| compound | case | method | remark | S–T gap E_singlet − E_triplet (without ZPVE) [eV] |
|---|---|---|---|---|
| gaseous RhCp(NCMe) | name: (acetonitrile)(cyclopentadienyl)rhodium | PBE0-D3(BJ)//ωB97X-D3(BJ) | the singlet is spin-contaminated, so the true gap is probably about twice this | 0.19 |
| gaseous WClBr4⁻ | triplet, anion of: tetrabromochlorotungsten | r2SCAN-D4//ωB97X-D3(BJ) | the singlet is spin-contaminated, so the true gap is probably about twice this | 0.33 |
| gaseous WOCl⁻ | triplet, anion of: chlorooxotungsten | ωB97M-V//ωB97X-D3(BJ) | the singlet is spin-contaminated, so the true gap is probably about twice this; a ground state's spin is unsure | 0.36 |
| gaseous Co(MeCp)(CO) | name: carbonyl(methylcyclopentadienyl)cobalt | B2GP-PLYP-D3(BJ)//ωB97X-D3(BJ) | the singlet is spin-contaminated, so the true gap is probably about twice this; spin-contaminated | 0.39 |